We ran r2SCAN meta-GGA on Mn₄CoPd₂Ni [I4/mmm, #139] and found that its magnetic moment is 2.33 μ_B/atom.

We ran HSE06 hybrid DFT on an ordered Ca₂AgIn₀.₅Ga₀.₅(11-20) slab [R-3m, #166] (13.0 Å film) and found that its mean density of states in a window of roughly ±0.2 eV centred on E_F is 0.497 states/eV per atom.

We ran DFT-LDA on the (010) surface of Sr2Ag2In [C2/c] (6.1 Å film) and found that its WF is 2.16 eV.

We ran HSE12s on La₄AlSbS₂ [P2/m, #10] and found that its computed band gap is 0.00 eV.